Calculated properties

bare (010) surface of NiSi (space group Pnma, b < a and b < c), surface Ni atom (bonded to 6 Si, and to Ti of the adsorbate; 1.3 Å below the adsorbate-free surface's top heavy atom; one of 2 alike) beside reacted TiI4 (split into I2Ti (on Ni and Si), I (on Si) and I (on Ni)), 0.89 nm⁻² coverage
functional: PBEsol ΔSCF on r2SCAN+rVV10 geometries
remark: its lab check passed, but had no case like this; the thin slab distorts; the surface is metastable, as it has a lower form; its calibration, in a metal, may not carry over; other products may be lower
EB(Ni 2p3/2) (EF = 0, calibrated to one experimental line): 853.17 eV